First-principles data

Hf$_3$SSe$_5$ in R3, no. 146, under biaxial strain of +1% in the (0001) plane, other dimensions fixed / r²SCAN+D3(BJ) / average nearest-neighbour interatomic distance 2.612 Å / min. S–1NN distance 2.541 Å / maximum first-shell S–neighbour separation r$_{max}$ 2.541 Å
Sc$_2$Te$_3$, isolated sheet / PBEsol / average nearest-neighbour interatomic distance 2.849 Å / thickness excluding van der Waals radii 6.828 Å / cell length a 4.074 Å / average of the 6 shortest interatomic distances from the Sc site 2.909 Å
InAs in C2/m, no. 12, in the InSb lattice / PBE / average nearest-neighbour interatomic distance 3.292 Å / average of the 14 shortest interatomic distances from the As site 3.530 Å
CuPt-ordered Ga$_{0.5}$Al$_{0.5}$As, under biaxial strain of +2% in the (0001) plane, other dimensions fixed / PBE / average nearest-neighbour interatomic distance 2.503 Å / min. As–1NN distance 2.497 Å / maximum first-shell As–neighbour separation r$_{max}$ 2.529 Å
ZrRu3C in Pm-3m, +4.5% shear strain between [001] and [110] / PBE / average nearest-neighbour interatomic distance 2.206 Å / min. Zr–1NN distance 2.846 Å / maximum first-shell Zr–neighbour separation r$_{max}$ 2.938 Å
Mg in Im-3m, no. 229 / PBE (remark: doubtful) / average nearest-neighbour interatomic distance 3.094 Å / average of the 6 shortest interatomic distances from the Mg site 3.094 Å
CuZnS$_2$ in Pmc2$_1$, no. 26, -2.25% strain along [100], no Poisson relaxation / PBE / average nearest-neighbour interatomic distance 2.274 Å / min. S–1NN distance 2.259 Å / maximum first-shell S–neighbour separation r$_{max}$ 2.336 Å
W4S3Se5 in Pm, +3.6% shear strain between [010] and [001] / PBE+D3(BJ) / average nearest-neighbour interatomic distance 2.459 Å / min. S–1NN distance 2.404 Å / maximum first-shell S–neighbour separation r$_{max}$ 2.418 Å
ordered In$_{0.5}$Ga$_{0.5}$Se in P-6m2, no. 187, in the InGaS$_2$ lattice / PBE+D3(BJ) / average nearest-neighbour interatomic distance 2.509 Å / average of the 3 shortest interatomic distances from the Se site 2.521 Å
Zn$_2$PBr in R3m, no. 160, sheared by +1.12% between the [11-20] and [1-100] axes / PBE+D3(BJ) / average nearest-neighbour interatomic distance 2.358 Å / min. Br–1NN distance 2.629 Å / maximum first-shell Br–neighbour separation r$_{max}$ 2.648 Å
YOCl in Cmme, no. 67, in the NdOCl lattice / PBE / average nearest-neighbour interatomic distance 2.579 Å / average of the 4 shortest interatomic distances from the Y site 2.281 Å
HfMoS4, sheet / PBEsol / average nearest-neighbour interatomic distance 2.437 Å / thickness excluding van der Waals radii 3.163 Å / cell length a 3.287 Å / cell parameter along the b axis 5.814 Å / average of the 6 shortest interatomic distances from the Hf site 2.522 Å
ordered Hg$_{0.75}$Cd$_{0.25}$ in P6$_3$/mmc, no. 194, in the Ag$_3$Cd lattice / PBE / average nearest-neighbour interatomic distance 2.947 Å / average of the 12 shortest interatomic distances from the Hg site 2.968 Å
Mn$_2$OTe in Pmm2, no. 25, in the Mn$_2$OSe lattice / PBEsol / average nearest-neighbour interatomic distance 2.068 Å / average of the 4 shortest interatomic distances from the Te site 2.596 Å
TiAl$_2$ in Cmmm, no. 65, under biaxial strain of -3.6% in the (001) plane, other dimensions fixed / PBE / average nearest-neighbour interatomic distance 2.656 Å / min. Ti–1NN distance 2.645 Å / maximum first-shell Ti–neighbour separation r$_{max}$ 2.881 Å
PbSrTi$_2$O$_6$ in Fm-3m, no. 225, in the BaSrTi$_2$O$_6$ lattice / PBEsol / average nearest-neighbour interatomic distance 2.134 Å / average of the 12 shortest interatomic distances from the Pb site 2.788 Å
ZnCdP2S6, sheet, -2% biaxial strain in its plane / PBE / average nearest-neighbour interatomic distance 2.161 Å / thickness excluding van der Waals radii 3.362 Å / min. S–1NN distance 2.042 Å / maximum first-shell S–neighbour separation r$_{max}$ 2.042 Å
Ba$_2$CaTi$_3$O$_9$ in Cmmm, no. 65, sheared by +1.2% between the [001] and [100] axes / PBEsol / average nearest-neighbour interatomic distance 2.113 Å / min. Ti–1NN distance 1.942 Å / maximum first-shell Ti–neighbour separation r$_{max}$ 1.998 Å
Pt2Mo-type VNi$_2$ in Immm, no. 71, under biaxial strain of +1.5% in the (010) plane, other dimensions fixed / PBEsol / average nearest-neighbour interatomic distance 2.510 Å / min. Ni–1NN distance 2.507 Å / maximum first-shell Ni–neighbour separation r$_{max}$ 2.551 Å
ordered SnSe$_{0.5}$Te$_{0.5}$ in R-3m, no. 166, in the Pb$_2$SeTe lattice / LDA / average nearest-neighbour interatomic distance 3.065 Å / average of the 6 shortest interatomic distances from the Sn site 3.099 Å
La$_2$CoCuSb$_4$ in P-4m2, no. 115, under biaxial strain of +1.5% in the (001) plane, other dimensions fixed / PBEsol / average nearest-neighbour interatomic distance 2.892 Å / min. La–1NN distance 3.254 Å / maximum first-shell La–neighbour separation r$_{max}$ 3.688 Å
WRuO$_4$ in Cmmm, no. 65, under biaxial strain of -3% in the (010) plane, other dimensions fixed / PBE / average nearest-neighbour interatomic distance 1.939 Å / min. O–1NN distance 1.888 Å / maximum first-shell O–neighbour separation r$_{max}$ 2.000 Å
VWO5 in I4mm, on the lattice of ZrWO5 / PBEsol / average nearest-neighbour interatomic distance 1.912 Å / average of the 5 shortest interatomic distances from the V site 1.957 Å
NiCo$_2$Se$_4$ in Fd-3m, no. 227, in the NiCo$_2$S$_4$ lattice / PBEsol / average nearest-neighbour interatomic distance 2.145 Å / average of the 4 shortest interatomic distances from the Se site 2.202 Å
Ta$_3$Mo$_3$C$_4$ in P3m1, no. 156, under biaxial strain of +1.6% in the (0001) plane, other dimensions fixed / PBE / average nearest-neighbour interatomic distance 2.180 Å / min. C–1NN distance 2.079 Å / maximum first-shell C–neighbour separation r$_{max}$ 2.276 Å
Ba2SrTi3O9 in Cmmm, -3.6% uniaxial strain along [010], other dimensions held / PBE / average nearest-neighbour interatomic distance 2.112 Å / min. Ba–1NN distance 2.725 Å / maximum first-shell Ba–neighbour separation r$_{max}$ 2.826 Å
matlockite (PbFCl) in P4/nmm, no. 129, -4.5% strain along [001], no Poisson relaxation / PBEsol / average nearest-neighbour interatomic distance 2.665 Å / min. Pb–1NN distance 2.497 Å / maximum first-shell Pb–neighbour separation r$_{max}$ 2.497 Å
ZrSSe, isolated sheet / PBEsol / average nearest-neighbour interatomic distance 2.590 Å / thickness excluding van der Waals radii 3.026 Å / cell length a 3.687 Å / average of the 6 shortest interatomic distances from the Zr site 2.613 Å
ordered AgCl$_{0.6}$I$_{0.4}$ in Immm, no. 71, under biaxial strain of +3% in the (001) plane, other dimensions fixed / PBEsol / average nearest-neighbour interatomic distance 2.807 Å / min. Cl–1NN distance 2.750 Å / maximum first-shell Cl–neighbour separation r$_{max}$ 2.945 Å
InGa$_2$AlAs$_4$ in P-4m2, no. 115, -3.6% strain along [100], no Poisson relaxation / PBEsol / average nearest-neighbour interatomic distance 2.444 Å / min. As–1NN distance 2.417 Å / maximum first-shell As–neighbour separation r$_{max}$ 2.579 Å
In$_2$GaAlP$_4$ in Cm, no. 8, under biaxial strain of -3% in the (001) plane, other dimensions fixed / r2SCAN / average nearest-neighbour interatomic distance 2.364 Å / min. Ga–1NN distance 2.321 Å / maximum first-shell Ga–neighbour separation r$_{max}$ 2.341 Å
GaNbO$_4$ in P2$_1$/c, no. 14, in the AlNbO$_4$ lattice / PBEsol / average nearest-neighbour interatomic distance 1.945 Å / average of the 6 shortest interatomic distances from the Ga site 1.965 Å